Calculated properties

[r²SCAN+rVV10 shifted to the HSE06 gap] C3H8ClNO2 [P21/c]: refractive index at long wavelengths = 1.60, electronic permittivity = 2.55, refractive index at 589 nm = 1.61, birefringence at long wavelengths = 0.059, birefringence at 589 nm = 0.062, Abbe number = 56
[r2SCAN meta-GGA] O₆PdSr₂Ti [Fm3̄m, No. 225]: electrons per atom (filled shells, Pd 4d) = 7.7, band centre from the valence band top (filled shells, Pd 4d) = -4.21 eV, electrons per atom (filled shells, Ti 3d) = 2.1, band centre from the valence band top (filled shells, Ti 3d) = -3.62 eV, electrons per atom (filled shells, O 2p) = 5.0, band centre from the valence band top (filled shells, O 2p) = -2.55 eV
[r2SCAN meta-GGA] GePt₃Si₄Sr₂ [P4̄m2, No. 115]: interband ε2 (0.5 eV) = 87, interband ε2 (0.75 eV) = 44, interband ε2 (1 eV) = 26, interband ε2 (1.25 eV) = 24, interband ε2 (1.5 eV) = 25, interband ε2 (2 eV) = 15
[r2SCAN meta-GGA] Co₅Sc [F4̄3m, No. 216] (remark: metallic, and in good metals electrons carry most of the heat): bulk over shear modulus = 2.66, longitudinal sound speed = 5.77 km/s, transverse sound speed = 2.89 km/s, mean sound speed = 3.24 km/s, Debye temperature = 415 K, minimum lattice thermal conductivity = 1.2 W/(m K)
[r²SCAN+rVV10] GdRb₂S₄Y [P3̄m1, No. 164]: distance to the next valence band of its spin = 0.00 eV
[r²SCAN+rVV10] C₁₂H₁₄O₃ [P1̄, No. 2]: calculated least direct gap = 4.02 eV
[r²SCAN+U] Mn₂O₆Sr [P3̄1m, No. 162]: shear modulus = 33.4 GPa, Young's modulus = 90.5 GPa, Poisson ratio = 0.35, density = 4.31 g/cm³, hydrostatic bulk modulus = 96.0 GPa, universal anisotropy index = 3.2
[r2SCAN meta-GGA] AgMgSr₄ [P2₁/m, No. 11]: mean Bader charge (Sr) = 1.04 e, mean Bader charge (Mg) = -2.05 e, mean Bader charge (Ag) = -2.10 e
[r2SCAN meta-GGA] CaZrMn4Si4 [P4/mmm]: resistivity times mean free path along worst axis = 22.8 ×10⁻¹⁶ Ω m²
[r2SCAN meta-GGA] Al₅Cu₃La₂ [Ibam, No. 72]: elastic constant (C11) = 128 GPa, elastic constant (C12) = 67.4 GPa, elastic constant (C13) = 67.7 GPa, elastic constant (C22) = 138 GPa, elastic constant (C23) = 52.2 GPa, elastic constant (C33) = 141 GPa
[r2SCAN meta-GGA] Cr₂VW [F4̄3m, No. 216]: sizes of spin moments (with spin-orbit coupling, V) = 0.92 μB, sizes of spin moments (with spin-orbit coupling, W) = 0.41 μB
[r2SCAN meta-GGA] Ag₃In₂Sc₄ [C2/m, No. 12]: states at the Fermi level per eV per atom of its element (Sc 3d) = 0.95, states at the Fermi level per eV per atom of its element (Ag 4d) = 0.052, states at the Fermi level per eV per atom of its element (In 5s) = 0.015, states at the Fermi level per eV per atom of its element (In 5p) = 0.26
[r2SCAN meta-GGA] Ba₆Ga₂In [Immm, No. 71]: volume = 44.6 Å³ per atom
[r2SCAN meta-GGA] As₂PSr [C2/m, No. 12]: elastic constant (C11) = 87.8 GPa, elastic constant (C12) = 33.2 GPa, elastic constant (C13) = 32.8 GPa, elastic constant (C22) = 103 GPa, elastic constant (C23) = 10.7 GPa, elastic constant (C33) = 74.0 GPa
[r2SCAN meta-GGA] CdH₆K₂Os [P3̄m1, No. 164]: electrons per atom (filled shells, H 1s) = 1.3, band centre from the valence band top (filled shells, H 1s) = -3.44 eV
[r2SCAN meta-GGA] Rh2Cu [C2/m]: states at the Fermi level per eV per atom of its element (Rh 4d) = 1.33, states at the Fermi level per eV per atom of its element (Cu 3d) = 0.38
[r2SCAN meta-GGA] Bi₄Ti₃O₁₂ (BIT) [Cc, No. 9]: gap slope with pressure = 14.3 meV/GPa, calculated gap slope with log volume = -1.17 eV, hydrostatic bulk modulus = 81.6 GPa
[r²SCAN+rVV10] Br₆InMgTl [P312, No. 149]: energy of formation = -1.21 eV per atom
[r²SCAN+rVV10] C14H10N4 [P-1]: energy above hull = 289 meV/atom, cohesive energy = 5.26 eV/atom, density = 1.49 g/cm³
[r²SCAN shifted to the HSE06 gap] Eu₂Nb₂O₇ [C2/m, No. 12]: refractive index at long wavelengths = 2.63, electronic permittivity = 6.94, birefringence at long wavelengths = 0.235, birefringence at 589 nm = 1.401, onset of direct absorption at 1 per μm = 1.26 eV, calculated onset above band gap = 0.04 eV
[r2SCAN meta-GGA] Ag₄CaZn [Pmma, No. 51]: nearest neighbours (Ag–Zn) = 2.54 Å, nearest neighbours (Ca–Zn) = 2.93 Å
[r2SCAN meta-GGA] Rh₃Sc₂Sn [P3̄m1, No. 164]: wavelength (dip in reflectance) = 460 nm, reflectance (dip in reflectance) = 34 %
[r2SCAN meta-GGA] BaMg₂Sn₂ [I4/mmm, No. 139]: quadrupole coupling size (Mg) = 1.46 MHz, highest NQR line (Mg) = 0.439 MHz, field gradient Vzz (Sn) = 18.2 ×10²¹ V/m², field gradient's asymmetry (Sn) = 0.00
[HSE06 hybrid DFT] Cu₂Mg₂Sn₂Sr [R3̄m, No. 166]: calculated band gap = 0.00 eV
[r2SCAN meta-GGA] Ni3Zn5 [Cmmm]: permittivity at 633 nm (ε1) = -4.8, permittivity at 633 nm (ε2) = 11
[r²SCAN+rVV10] Cl₄K₂O₂Pu [C2/m, No. 12]: volume = 24.1 Å³ per atom
[r2SCAN meta-GGA] Ga₂TiZr₂ [Immm, No. 71]: energy of formation = -0.55 eV per atom
[r2SCAN meta-GGA] Pd₆Zn₅Zr [Cmmm, No. 65]: elastic constant (C44) = 78.6 GPa, elastic constant (C55) = 62.6 GPa, elastic constant (C66) = 79.4 GPa
[r2SCAN meta-GGA] Ti2Pt2In [P42/mnm]: plasma frequency = 3.06 eV, rms Fermi velocity = 3.17 ×10⁵ m/s, resistivity times mean free path = 17.6 ×10⁻¹⁶ Ω m², lowest plasma frequency = 2.32 eV, highest plasma frequency = 4.15 eV, resistivity times mean free path along best axis = 10.0 ×10⁻¹⁶ Ω m²
[GW (G₀W₀@r²SCAN)] FeF₃ (ferric fluoride) [Pm3̄m, No. 221]: calculated band gap = 5.91 eV
[r²SCAN+U+rVV10] Br₆CdCs₂V [Fm3̄m, No. 225]: volume = 31.6 Å³ per atom
[r2SCAN meta-GGA] BiSi₂Zr₅ [I4/mcm, No. 140]: field gradient Vzz (Si) = 2.77 ×10²¹ V/m², field gradient's asymmetry (Si) = 0.26, field gradient Vzz (Bi) = 16.4 ×10²¹ V/m², field gradient's asymmetry (Bi) = 0.00, quadrupole coupling size (Bi) = 167 MHz, highest NQR line (Bi) = 27.8 MHz